compound & symmetry & case & functional & remark & result \\
\hline
SrO2 & Cmcm & -3% uniaxial strain along [100] & B3LYP & - & theoretical smallest direct gap 5.076 eV \\
La$_{2}$GaFeO$_{6}$ & R$\bar{3}$, #148 & - & LDA & not the ground state; doubtful: it includes the strain energy of another functional's geometry & energy of formation -2.8 eV per atom \\
Na2Ga2S2TeSe & Pm & - & HSE06 & - & theoretical band gap 1.1 eV \\
NaAgS & F$\bar{4}$3m, #216 & - & PBEsol & - & lowest optical phonon at the zone centre (negative if imaginary) 102.4 cm⁻¹ \\
LiH$_{2}$I & P2$_{1}$/m, #11 & - & rVV10 & - & energy of formation -0.7 eV per atom \\
InAsO$_{4}$ & I4$_{1}$/a, #88 & on the lattice of BiAsO4 & DD-r2SCANH & - & theoretical band gap 2.9 eV \\
BaLaPd$_{2}$P$_{2}$ & P$\bar{3}$m1, #164 & at 3 GPa & r2SCAN & without LO-TO splitting & top optical phonon 290 cm⁻¹ \\
HfZrTa$_{2}$V$_{4}$Ge$_{4}$ & I4mm, #107 & - & r2SCAN & - & energy of formation -0.6 eV per atom \\
AgAlSe2 & R-3m & - & PBEsol & without LO-TO splitting & top optical phonon 372 cm⁻¹ \\
SrAg$_{2}$S$_{2}$ & P$\bar{3}$m1, #164 & - & PET-OMat-S (machine-learned potential) & - & energy of formation -0.9 eV per atom \\
Ir$_{2}$CuTa & Fm$\bar{3}$m, #225 & - & r2SCAN+D3(BJ) & - & volume 14 Å³ per atom \\
Zr$_{2}$TiNb$_{6}$ & Fmmm, #69 & - & rev-vdW-DF2 & - & density of states within about 0.4 eV of the Fermi level 1.435 states/eV per atom \\
HgZn$_{3}$STe$_{3}$ & R3m, #160 & - & GW (G0W0@HSE06) & - & theoretical smallest direct gap 0.772 eV \\
SnB & R3m, #160 & - & MS-PBEl & - & density of states within about 0.2 eV of the Fermi level 0.280 states/eV per atom; mean Fermi velocity 10.82 10⁵ m/s \\
KScTe$_{2}$ & R$\bar{3}$m, #166 & - & PET-OMat-S (machine-learned potential) & - & volume 33 Å³ per atom \\
half-Heusler HfNiPb & - & - & PBEsol & - & Poisson's ratio (Hill average) 0.265; longitudinal speed of sound in a polycrystal 4.191 km/s; transverse speed of sound in a polycrystal 2.370 km/s; elastic Debye temperature 293.6 K \\
NbWRu6Si4 & I4/mmm, #139 & -0.5% uniaxial strain along [001] & PBEsol & - & volume 13 Å³ per atom \\
Cd$_{5}$HgS$_{4}$Se$_{2}$ & P$\bar{3}$m1, #164 & - & HSE06 & - & volume 21 Å³ per atom \\
Li2Pb2S3 & C2/m & - & LC-ωPBE & - & theoretical smallest direct gap 5.940 eV; shear modulus (Hill average) 19.94 GPa; Young's modulus (Hill average) 48.96 GPa; Poisson's ratio (Hill average) 0.228; longitudinal speed of sound in a polycrystal 3.202 km/s; transverse speed of sound in a polycrystal 1.901 km/s \\
NiIr$_{5}$ & P$\bar{6}$m2, #187 & - & r2SCAN+rVV10 & - & volume 14 Å³ per atom \\
ordered PtSe$_{0.5}$S$_{0.5}$ & Fmmm, #69 & - & r2SCAN & - & mean distance from Se to its 4 nearest neighbours 2.409 Å \\
ScZrTi$_{2}$Bi$_{2}$ & I4mm, #107 & - & LDA & - & volume 21 Å³ per atom \\
MgMnC$_{2}$O$_{6}$ & R$\bar{3}$, #148 & -1.5% biaxial strain in the (10-10) plane & r2SCAN+rVV10 & - & net moment 0.5 μB per atom \\
Au$_{3}$Ag$_{3}$Sn$_{2}$ & P$\bar{6}$m2, #187 & - & r2SCAN & - & resistivity from phonons at 300 K (in the basal plane) 25.07 μΩ cm; resistivity from phonons at 300 K (along c) 18.08 μΩ cm; electron-phonon coupling constant λ 0.618; electrons' mean free path at 300 K 6.934 nm \\
SrAgAs & P6$_{3}$/mmc, #194 & - & LDA & without LO-TO splitting & top optical phonon 192 cm⁻¹ \\
BaPbF6 & R-3m & - & r2SCAN & - & energy of formation -3.0 eV per atom \\
Zr$_{3}$Hf$_{2}$AlC$_{2}$ & P3m1, #156 & - & SCAN & - & energy of formation -0.7 eV per atom \\
Mg6Ga2N & Fm-3m & - & LDA & without LO-TO splitting & top optical phonon 498 cm⁻¹ \\
Ga2BP3 & I-4m2 & on the lattice of Al2BP3 & r2SCAN & - & mean distance to the nearest neighbour 2.209 Å; mean distance from the Ga site to its 4 nearest neighbours 2.320 Å \\
ordered Si$_{0.25}$Ge$_{0.75}$O$_{2}$ & P$\bar{4}$, #81 & - & LDA & without LO-TO splitting & top optical phonon 986 cm⁻¹ \\
Sr$_{2}$HgO$_{3}$ & I4/mmm, #139 & - & r2SCAN & - & volume 16 Å³ per atom \\
Ta2Nb3Ge & R-3m & - & r2SCAN & - & volume 18 Å³ per atom \\